Calculated properties

[DFT-PBE] rhombohedral scandium orthoaluminate [R3c, No. 161]: lattice parameter a = 5.111 Å, unit-cell parameter c = 13.32 Å, volumetric mass density = 3.963 g/cm3, average nearest-neighbor distance = 1.928 Å, mean Al–neighbor distance (6 nearest neighbors) = 1.943 Å [measured: ScAlO3 (perovskite, Pnma): density = 4.28 g/cm³]